First-principles data

Ga4AlInN6 (Cmmm), +1.6% uniaxial strain along [001], other dimensions held; rev-vdW-DF2; strain energy per atom: 2.439 meV per atom; σ (uniaxial, tension positive): 4.506 GPa
Cd₂SnSiAs₂Sb₂ (P1); DFT (r2SCAN) (remark: doubtful: the gap is so narrow that the bands may be inverted); m_h* (harmonic average over directions): 0.059 m0
Au₂NiSn (P4/nmm); BEEF-vdW; V/N: 17.8 Å³/atom
Pb3SnZnTe5 (R3m); DFT-LDA; V/N: 30.2 Å³/atom
LiLuCl₄ (I4₁/a); DFT (r2SCAN); V/N: 21.8 Å³/atom
YHf₄Ni₅ (P4/mmm); PET-OMat-S (machine-learned potential); K_0: 128 GPa
TaCrW₂C₃ (R3m), at 6 GPa; MGGAC; average DOS within approximately ±0.2 eV of the Fermi level: 0.505 states/eV per atom
TiNbC (P3m1), P3m1 order with 50% unlike pairs; HISS (remark: doubtful: it includes the strain energy of another functional's geometry); E − E(P-3m1 order, 12% unlike pairs): 20.35 meV per atom
Lu₂S₃ (R-3m), -1% biaxial strain in the (0001) plane; MACE-MPA-0+D3(BJ) (machine-learned potential); V/N: 23.9 Å³/atom
LuBiO₃ (R3c); TASK; CBM effective mass: 0.72 m0
Zn₆SSe₂Te₃ (Pm), +3% biaxial strain in the (001) plane, other dimensions held; DFT (PBEsol); m_h* (harmonic average over directions): 0.201 m0; strain energy per atom: 17.10 meV per atom; ⟨σ_∥⟩ (tension positive): 3.646 GPa
MnVCo3Ni3 (Amm2); DFT (PBEsol); V/N: 10.6 Å³/atom